Simulation summary

| Compound | Symmetry | Case | Functional | Calculated smallest valence-to-conduction band gap at the same k-point [eV] |
|---|---|---|---|---|
| sinoite (disilicon dinitride oxide) | - | -2.4% uniaxial strain along [010] | PBE0@PBE | 7.187 |
| NaAgClBr | R3m | +1.5% biaxial strain in the (0001) plane | HSE06@PBE | 3.704 |